Compound; System; Method; Remark; Stable charge q for E_V ≤ E_F ≤ E_C of Si [e]
Si dangling bond (backed by two O and one Si) with added OH near the interface of SiO2 on Si(110); 1.4 Å into the amorphous SiO2 from interface 1; r2SCAN meta-GGA; "one site in one model; shallow levels aren't counted; a lower structure may be missing"; 0.00